First-principles data

At the RS-DDH level, Y2In2AlN5 (space group R-3m) shows a calculated band gap of 2.39 eV.
According to DD-RSH-CAM, CdPb2S3 (space group Immm) (under biaxial strain of +0.8% in the (001) plane) has a calculated band gap of 1.12 eV.
At the r²SCAN level, ordered Ta0.5Nb0.5Pd2 (space group C2/m) shows a calculated band gap of 0.00 eV.
According to HSE06+D3(BJ), In2Bi2S5 (space group P-3m1) has a calculated band gap of 0.00 eV.
According to HSE12, TiNbZn2 (space group P4/mmm) (under uniaxial strain of -2% in the [100] direction) has a calculated band gap of 0.00 eV.
According to M06-SX, Li2CdSnBr6 (space group R3) (under biaxial strain of -1.5% in the (10-10) plane) has a calculated band gap of 3.67 eV.
At the evGW0@PBEsol level, Cs2AlH5 (space group P4/mmm) shows a calculated band gap of 4.44 eV.
According to HSE12, Fr6O2IBr (space group P-6m2) has a calculated band gap of 2.68 eV.